Calculated properties

- V3Mo(PO4)6 in P1: DFT-HSE06 magnitude of the largest Mo magnetic moment within atomic spheres 1.05 μB, magnitude of the largest V magnetic moment within atomic spheres 0.81 μB
- cubic Lu<sub>2</sub>Fe<sub>2</sub>O<sub>7</sub> in Fd-3m: r2SCAN+U Lu 5d orbital occupancy per atom 1.1, DOS-weighted average of E − E<sub>F</sub> over occupied Lu 5d states -3.69 eV, Lu 4f orbital occupancy per atom 14, DOS-weighted average of E − E<sub>F</sub> over occupied Lu 4f states -2.60 eV, Fe 3d orbital occupancy per atom 5.6, DOS-weighted average of E − E<sub>F</sub> over occupied Fe 3d states -6.25 eV
- tetragonal Fe<sub>4</sub>IrGa in P4/mmm: DFT-r2SCAN reflectance at 450 nm 55 %, reflectance at 550 nm 55 %, reflectance at 633 nm 57 %, reflectance at 650 nm 57 %
- triclinic Hf<sub>2</sub>ON<sub>2</sub> in P1: DFT-r2SCAN E<sub>form</sub> -2.47 eV atom⁻¹
- monoclinic K<sub>2</sub>NiZr<sub>2</sub>F<sub>12</sub>·6H<sub>2</sub>O in P2<sub>1</sub>/c: r2SCAN+U hole effective density of states (Nv) at 300 K 7.4e+20 per cm³, separation of the two highest valence bands in the VBM spin channel 0.00 eV, energy separation between the spin-up and spin-down valence-band maxima 0.28 eV
- Ca3AsBr3 in Pm-3m, No. 221: r2SCAN+rVV10 average Bader volume of Ca 14.0 Å³, average Bader volume of As 43.0 Å³, average Bader volume of Br 39.3 Å³
- tetragonal V<sub>4</sub>Ga<sub>3</sub> in I4/mmm: DFT-r2SCAN plasma energy ħω_p 1.92 eV, rms Fermi velocity ⟨v_F²⟩^(1/2) 1.55 ×10⁵ m/s, λ × ρ<sub>0</sub> 24.7 ×10⁻¹⁶ Ω m², ħω_p,min 0.50 eV, ħω_p (max) 2.33 eV, ρλ product along the best axis 16.9 ×10⁻¹⁶ Ω m²
- monoclinic Sr<sub>2</sub>RhZrO<sub>6</sub> in C2/m: DFT-HSE06 hole effective mass along the heaviest direction 2.9 m_0, effective hole mass for density of states calculations 2.6 m_0, hole effective density of states (Nv) at 300 K 1e+20 per cm³
- hexagonal LaRu<sub>2</sub> in P6<sub>3</sub>/mmc: DFT-r2SCAN plasma energy ħω_p 3.62 eV, rms Fermi velocity ⟨v_F²⟩^(1/2) 3.26 ×10⁵ m/s, λ × ρ<sub>0</sub> 13.7 ×10⁻¹⁶ Ω m², ħω_p,min 3.49 eV, ħω_p (max) 3.68 eV, ρλ product along the best axis 12.6 ×10⁻¹⁶ Ω m²
- monoclinic Ca<sub>2</sub>MnHfO<sub>6</sub> in P2<sub>1</sub>/c: r2SCAN+U elastic constant C<sub>44</sub> 110 GPa, elastic constant C<sub>55</sub> 94.5 GPa, elastic constant C<sub>66</sub> 122 GPa, elastic constant C<sub>15</sub> 0.6 GPa, elastic constant C<sub>25</sub> 3.0 GPa, elastic constant C<sub>35</sub> -2.6 GPa
- tetragonal Ba<sub>2</sub>Au<sub>3</sub>InGe<sub>4</sub> in P-4m2: DFT-r2SCAN main component V<sub>zz</sub> of the EFG tensor at Ba 4.20 ×10²¹ V/m², asymmetry parameter η of the Ba EFG tensor 0.70, magnitude of the Ba quadrupole coupling constant 24.0 MHz, highest zero-field quadrupole resonance frequency of the Ba nuclei 12.9 MHz, main component V<sub>zz</sub> of the EFG tensor at In -8.78 ×10²¹ V/m², asymmetry parameter η of the In EFG tensor 0.00
- tetragonal Pt<sub>2</sub>CuSn in I4/mmm: DFT-r2SCAN reflectance at 450 nm 47 %, reflectance at 550 nm 47 %, reflectance at 633 nm 51 %, reflectance at 650 nm 52 %